{"formula": "Mg2RhAg", "sg": "Fm-3m, no. 225", "xc": "r²SCAN", "mean Bader basin volume (Mg) [Å³]": 5.6, "mean Bader basin volume (Rh) [Å³]": 28.4, "mean Bader basin volume (Ag) [Å³]": 24.7}
{"formula": "Sr2Mg12Pd7", "sg": "P-6, no. 174", "xc": "r²SCAN", "mean Bader basin volume (Sr) [Å³]": 20.3, "mean Bader basin volume (Mg) [Å³]": 7.5, "mean Bader basin volume (Pd) [Å³]": 42.6}
{"formula": "Sc2Zr", "sg": "C2/c, no. 15", "xc": "r²SCAN", "mean Bader basin volume (Sc) [Å³]": 16.1, "mean Bader basin volume (Zr) [Å³]": 40.2}
{"formula": "YZrCu", "sg": "Cmcm", "xc": "r²SCAN", "mean Bader basin volume (Y) [Å³]": 17.3, "mean Bader basin volume (Zr) [Å³]": 22.9, "mean Bader basin volume (Cu) [Å³]": 25.2}
{"formula": "Sr2Al7Ge", "sg": "P4mm, no. 99", "xc": "r²SCAN", "mean Bader basin volume (Sr) [Å³]": 19.7, "mean Bader basin volume (Al) [Å³]": 20.9, "mean Bader basin volume (Ge) [Å³]": 34.3}
{"formula": "NbW8", "sg": "I4/mmm, no. 139", "xc": "r²SCAN", "mean Bader basin volume (Nb) [Å³]": 13.5, "mean Bader basin volume (W) [Å³]": 16.4}
{"formula": "Ce2C2Cl", "sg": "C2/c", "xc": "r²SCAN", "mean Bader basin volume (Ce) [Å³]": 21.0, "mean Bader basin volume (C) [Å³]": 14.0, "mean Bader basin volume (Cl) [Å³]": 28.3}
{"formula": "Ca2HfRh5Si2", "sg": "P4/mbm, no. 127", "xc": "r²SCAN", "mean Bader basin volume (Ca) [Å³]": 12.1, "mean Bader basin volume (Hf) [Å³]": 14.1, "mean Bader basin volume (Rh) [Å³]": 21.1, "mean Bader basin volume (Si) [Å³]": 11.0}
{"formula": "La4AuSn8", "sg": "Pmm2", "xc": "r²SCAN", "mean Bader basin volume (La) [Å³]": 24.5, "mean Bader basin volume (Au) [Å³]": 26.8, "mean Bader basin volume (Sn) [Å³]": 31.7}
{"formula": "Nb4FeP", "sg": "P4/mcc, no. 124", "xc": "r²SCAN", "mean Bader basin volume (Nb) [Å³]": 16.0, "mean Bader basin volume (Fe) [Å³]": 14.7, "mean Bader basin volume (P) [Å³]": 16.2}
{"formula": "Cs2CoNbS4", "sg": "P-1, no. 2", "xc": "r2SCAN+rVV10", "mean Bader basin volume (Cs) [Å³]": 38.3, "mean Bader basin volume (Co) [Å³]": 13.4, "mean Bader basin volume (Nb) [Å³]": 14.3, "mean Bader basin volume (S) [Å³]": 33.9}
{"formula": "Cs2AgAsBr6", "sg": "Fm-3m", "xc": "r2SCAN+rVV10", "mean Bader basin volume (Cs) [Å³]": 37.8, "mean Bader basin volume (Ag) [Å³]": 18.7, "mean Bader basin volume (As) [Å³]": 15.9, "mean Bader basin volume (Br) [Å³]": 35.0}
{"formula": "Zr5S4", "sg": "I4/m, no. 87", "xc": "r²SCAN", "mean Bader basin volume (Zr) [Å³]": 15.9, "mean Bader basin volume (S) [Å³]": 26.1}
{"formula": "La3Cu2Ge3", "sg": "Cmcm, no. 63", "xc": "r²SCAN", "mean Bader basin volume (La) [Å³]": 23.7, "mean Bader basin volume (Cu) [Å³]": 18.2, "mean Bader basin volume (Ge) [Å³]": 26.3}
{"formula": "Ti6O11(OH)2", "sg": "C2/m", "xc": "r²SCAN", "mean Bader basin volume (Ti) [Å³]": 7.1, "mean Bader basin volume (O) [Å³]": 15.0, "mean Bader basin volume (H) [Å³]": 2.2}
{"formula": "C18H20Ag2N4O6S2", "sg": "P-1, no. 2", "xc": "r2SCAN+rVV10", "mean Bader basin volume (Ag) [Å³]": 21.8, "mean Bader basin volume (C) [Å³]": 9.3, "mean Bader basin volume (O) [Å³]": 18.2, "mean Bader basin volume (N) [Å³]": 13.5, "mean Bader basin volume (H) [Å³]": 6.1, "mean Bader basin volume (S) [Å³]": 5.7}
{"formula": "Sr7CaTi8O24", "sg": "Pm-3m", "xc": "r²SCAN", "mean Bader basin volume (Sr) [Å³]": 15.5, "mean Bader basin volume (Ca) [Å³]": 12.4, "mean Bader basin volume (Ti) [Å³]": 6.6, "mean Bader basin volume (O) [Å³]": 12.5}
{"formula": "AuGe(PO4)2", "sg": "C2/m, no. 12", "xc": "r²SCAN", "mean Bader basin volume (Au) [Å³]": 20.2, "mean Bader basin volume (Ge) [Å³]": 5.7, "mean Bader basin volume (P) [Å³]": 2.8, "mean Bader basin volume (O) [Å³]": 13.9}
{"formula": "Na2Cr2USe6", "sg": "C2/m, no. 12", "xc": "r²SCAN", "mean Bader basin volume (Na) [Å³]": 9.8, "mean Bader basin volume (Cr) [Å³]": 11.1, "mean Bader basin volume (U) [Å³]": 20.3, "mean Bader basin volume (Se) [Å³]": 33.9}
{"formula": "C3H3AgN2O3S", "sg": "P21/c, no. 14", "xc": "r2SCAN+rVV10", "mean Bader basin volume (Ag) [Å³]": 21.3, "mean Bader basin volume (C) [Å³]": 9.6, "mean Bader basin volume (O) [Å³]": 15.6, "mean Bader basin volume (N) [Å³]": 11.7, "mean Bader basin volume (H) [Å³]": 4.2, "mean Bader basin volume (S) [Å³]": 4.9}
{"formula": "K2CuMgCl5", "sg": "Cmc21", "xc": "r2SCAN+rVV10", "mean Bader basin volume (K) [Å³]": 19.9, "mean Bader basin volume (Cu) [Å³]": 15.6, "mean Bader basin volume (Mg) [Å³]": 5.7, "mean Bader basin volume (Cl) [Å³]": 30.5}
{"formula": "K3LiCr2O8", "sg": "P-3m1", "xc": "r²SCAN", "mean Bader basin volume (K) [Å³]": 18.3, "mean Bader basin volume (Li) [Å³]": 3.4, "mean Bader basin volume (Cr) [Å³]": 7.0, "mean Bader basin volume (O) [Å³]": 16.6}
{"formula": "In2AmTe4", "sg": "Cccm, no. 66", "xc": "r2SCAN+rVV10", "mean Bader basin volume (In) [Å³]": 21.9, "mean Bader basin volume (Am) [Å³]": 25.9, "mean Bader basin volume (Te) [Å³]": 41.6}
{"formula": "ScZr2Ir", "sg": "Immm, no. 71", "xc": "r²SCAN", "mean Bader basin volume (Sc) [Å³]": 11.9, "mean Bader basin volume (Zr) [Å³]": 19.4, "mean Bader basin volume (Ir) [Å³]": 30.7}